Computed values

With scalar-relativistic MP2, we obtain for an isolated neutral P–Ag atom pair (lowest state found, E(AB) − E(A) − E(B)) (remark: not checked against measurements) an interatomic potential at 0.6 Å of 747.2 eV, an interatomic potential at 0.7 Å of 457.6 eV, an interatomic potential at 0.8 Å of 283.2 eV, an interatomic potential at 0.9 Å of 170.9 eV, an interatomic potential at 1 Å of 104.1 eV and an interatomic potential at 1.1 Å of 64.29 eV.

With scalar-relativistic LDA, we obtain for an isolated neutral Mg–K atom pair (lowest state found, E(AB) − E(A) − E(B)) (remark: not checked against measurements) an interatomic potential at 0.125 Å of 11397.5 eV, an interatomic potential at 0.15 Å of 8328.3 eV, an interatomic potential at 0.2 Å of 4817.3 eV, an interatomic potential at 0.25 Å of 3022.5 eV, an interatomic potential at 0.3 Å of 2036.5 eV and an interatomic potential at 0.35 Å of 1460.5 eV.

Calculations on an isolated pair of neutral As and In atoms (lowest electronic state found, relative to the separate atoms) with scalar-relativistic ωB97M-V (remark: not checked against measurements) yield an interatomic potential at 0.3 Å of 9807.4 eV, an interatomic potential at 0.35 Å of 6604.6 eV, an interatomic potential at 0.4 Å of 4668.7 eV, an interatomic potential at 0.45 Å of 3308.2 eV, an interatomic potential at 0.5 Å of 2360.5 eV and an interatomic potential at 0.6 Å of 1303.4 eV.

With scalar-relativistic PBE0, we obtain for an isolated neutral Ti–Te atom pair (lowest state found, E(AB) − E(A) − E(B)) (remark: not checked against measurements) an interatomic potential at 0.25 Å of 11589.0 eV, an interatomic potential at 0.3 Å of 7463.4 eV, an interatomic potential at 0.35 Å of 5035.9 eV, an interatomic potential at 0.4 Å of 3535.0 eV, an interatomic potential at 0.45 Å of 2569.3 eV and an interatomic potential at 0.5 Å of 1909.9 eV.

With scalar-relativistic PBE0, we obtain for an isolated neutral He–Cr atom pair (lowest state found, E(AB) − E(A) − E(B)) (remark: not checked against measurements) an interatomic potential at 0.6 Å of 74.98 eV, an interatomic potential at 0.7 Å of 47.52 eV, an interatomic potential at 0.8 Å of 30.44 eV, an interatomic potential at 0.9 Å of 19.56 eV, an interatomic potential at 1 Å of 12.59 eV and an interatomic potential at 1.1 Å of 8.175 eV.

With scalar-relativistic Hartree-Fock, we obtain for an isolated pair of neutral Cl and Pd atoms (lowest electronic state found, relative to the separate atoms) (remark: not checked against measurements) an interatomic potential at 1.2 Å of 43.71 eV, an interatomic potential at 1.3 Å of 28.22 eV, an interatomic potential at 1.4 Å of 17.97 eV, an interatomic potential at 1.5 Å of 11.09 eV, an interatomic potential at 1.6 Å of 6.396 eV and an interatomic potential at 1.8 Å of 0.934 eV.

With scalar-relativistic Hartree-Fock, we obtain for an isolated neutral K–Zn atom pair (lowest state found, E(AB) − E(A) − E(B)) (remark: not checked against measurements) an interatomic potential at 1.1 Å of 60.62 eV, an interatomic potential at 1.2 Å of 41.93 eV, an interatomic potential at 1.3 Å of 29.42 eV, an interatomic potential at 1.4 Å of 21.05 eV, an interatomic potential at 1.5 Å of 15.42 eV and an interatomic potential at 1.6 Å of 11.57 eV.

With scalar-relativistic CCSD(T), we obtain for an isolated neutral Ga–Tl atom pair (lowest state found, E(AB) − E(A) − E(B)) (remark: not checked against measurements) an interatomic potential at 0.8 Å of 540.1 eV, an interatomic potential at 0.9 Å of 336.7 eV and an interatomic potential at 1 Å of 212.9 eV.

With scalar-relativistic r2SCAN, we obtain for an isolated pair of neutral C and Cd atoms (lowest electronic state found, relative to the separate atoms) (remark: not checked against measurements) an interatomic potential at 1 Å of 44.86 eV, an interatomic potential at 1.1 Å of 28.63 eV, an interatomic potential at 1.2 Å of 18.20 eV, an interatomic potential at 1.3 Å of 11.33 eV, an interatomic potential at 1.4 Å of 6.757 eV and an interatomic potential at 1.5 Å of 3.721 eV.

Calculations on an isolated neutral In–Re atom pair (lowest state found, E(AB) − E(A) − E(B)) with scalar-relativistic PBE0 (remark: not checked against measurements; lacks spin-orbit coupling, which matters here) yield an interatomic potential at 1.8 Å of 9.171 eV, an interatomic potential at 2 Å of 2.968 eV, an interatomic potential at 2.2 Å of 0.405 eV and an interatomic potential at 2.4 Å of -0.666 eV.

With scalar-relativistic Hartree-Fock, we obtain for an isolated pair of neutral Ni and Sn atoms (lowest electronic state found, relative to the separate atoms) (remark: not checked against measurements) an interatomic potential at 0.7 Å of 649.4 eV, an interatomic potential at 0.8 Å of 399.8 eV, an interatomic potential at 0.9 Å of 253.8 eV, an interatomic potential at 1 Å of 163.4 eV, an interatomic potential at 1.1 Å of 103.8 eV and an interatomic potential at 1.2 Å of 66.21 eV.

With scalar-relativistic r2SCAN, we obtain for an isolated neutral W–Bi atom pair (lowest state found, E(AB) − E(A) − E(B)) (remark: not checked against measurements) an interatomic potential at 0.45 Å of 8059.5 eV, an interatomic potential at 0.5 Å of 5592.6 eV, an interatomic potential at 0.6 Å of 2896.1 eV, an interatomic potential at 0.7 Å of 1617.7 eV, an interatomic potential at 0.8 Å of 945.3 eV and an interatomic potential at 0.9 Å of 573.5 eV.

Calculations on an isolated neutral O–Re atom pair (lowest state found, E(AB) − E(A) − E(B)) with scalar-relativistic r2SCAN (remark: not checked against measurements) yield an interatomic potential at 0.5 Å of 880.3 eV, an interatomic potential at 0.6 Å of 477.8 eV and an interatomic potential at 0.7 Å of 262.1 eV.

With scalar-relativistic r2SCAN, we obtain for an isolated neutral S–I atom pair (lowest state found, E(AB) − E(A) − E(B)) (remark: not checked against measurements) an interatomic potential at 2 Å of -1.346 eV and an interatomic potential at 2.2 Å of -2.462 eV.

Calculations on an isolated neutral Ar–Sr atom pair (lowest state found, E(AB) − E(A) − E(B)) with scalar-relativistic CCSD(T) (remark: not checked against measurements) yield an interatomic potential at 0.4 Å of 2479.3 eV, an interatomic potential at 0.45 Å of 1768.8 eV, an interatomic potential at 0.5 Å of 1288.4 eV, an interatomic potential at 0.6 Å of 744.2 eV, an interatomic potential at 0.7 Å of 470.5 eV and an interatomic potential at 0.8 Å of 312.4 eV.

Calculations on an isolated neutral O–Lu atom pair (lowest state found, E(AB) − E(A) − E(B)) with scalar-relativistic r2SCAN (remark: not checked against measurements) yield an interatomic potential at 1.1 Å of 22.78 eV, an interatomic potential at 1.2 Å of 10.68 eV, an interatomic potential at 1.3 Å of 3.008 eV, an interatomic potential at 1.4 Å of -1.844 eV and an interatomic potential at 1.5 Å of -4.776 eV.

With scalar-relativistic LDA, we obtain for an isolated neutral Cr–Xe atom pair (lowest state found, E(AB) − E(A) − E(B)) (remark: not checked against measurements) an interatomic potential at 1.3 Å of 51.58 eV, an interatomic potential at 1.4 Å of 34.59 eV, an interatomic potential at 1.5 Å of 23.32 eV, an interatomic potential at 1.6 Å of 15.74 eV, an interatomic potential at 1.8 Å of 7.146 eV and an interatomic potential at 2 Å of 3.287 eV.

Calculations on an isolated neutral N–O atom pair (lowest state found, E(AB) − E(A) − E(B)) with scalar-relativistic ωB97M-V (remark: not checked against measurements) yield an interatomic potential at 0.25 Å of 866.9 eV, an interatomic potential at 0.3 Å of 601.0 eV, an interatomic potential at 0.35 Å of 428.7 eV, an interatomic potential at 0.4 Å of 303.7 eV, an interatomic potential at 0.45 Å of 212.9 eV and an interatomic potential at 0.5 Å of 147.6 eV.

With scalar-relativistic ωB97M-V, we obtain for an isolated neutral Ge–Re atom pair (lowest state found, E(AB) − E(A) − E(B)) (remark: not checked against measurements) an interatomic potential at 0.8 Å of 476.4 eV and an interatomic potential at 0.9 Å of 289.6 eV.

Calculations on an isolated neutral Li–Na atom pair (lowest state found, E(AB) − E(A) − E(B)) with scalar-relativistic CCSD(T) (remark: not checked against measurements) yield an interatomic potential at 0.6 Å of 78.76 eV, an interatomic potential at 0.7 Å of 47.39 eV, an interatomic potential at 0.8 Å of 28.91 eV, an interatomic potential at 0.9 Å of 18.07 eV, an interatomic potential at 1 Å of 11.66 eV and an interatomic potential at 1.1 Å of 7.797 eV.

Calculations on an isolated neutral Si–Ru atom pair (lowest state found, E(AB) − E(A) − E(B)) with scalar-relativistic LDA (remark: not checked against measurements) yield an interatomic potential at 0.5 Å of 1150.3 eV, an interatomic potential at 0.6 Å of 654.0 eV, an interatomic potential at 0.7 Å of 396.1 eV, an interatomic potential at 0.8 Å of 247.4 eV, an interatomic potential at 0.9 Å of 154.2 eV and an interatomic potential at 1 Å of 93.75 eV.

With scalar-relativistic LDA, we obtain for an isolated neutral K–In atom pair (lowest state found, E(AB) − E(A) − E(B)) (remark: not checked against measurements) an interatomic potential at 2 Å of 3.653 eV, an interatomic potential at 2.2 Å of 1.638 eV, an interatomic potential at 2.4 Å of 0.587 eV, an interatomic potential at 2.6 Å of 0.020 eV, an interatomic potential at 2.8 Å of -0.424 eV and an interatomic potential at 3 Å of -0.655 eV.

With scalar-relativistic LDA, we obtain for an isolated neutral Li–Pb atom pair (lowest state found, E(AB) − E(A) − E(B)) (remark: not checked against measurements; lacks spin-orbit coupling, which matters here) an interatomic potential at 2.2 Å of -1.310 eV.

With scalar-relativistic Hartree-Fock, we obtain for an isolated neutral Zr–Tc atom pair (lowest state found, E(AB) − E(A) − E(B)) (remark: not checked against measurements) an interatomic potential at 0.3 Å of 10347.3 eV, an interatomic potential at 0.35 Å of 7015.5 eV, an interatomic potential at 0.4 Å of 5002.9 eV, an interatomic potential at 0.45 Å of 3508.0 eV, an interatomic potential at 0.5 Å of 2519.2 eV and an interatomic potential at 0.6 Å of 1412.3 eV.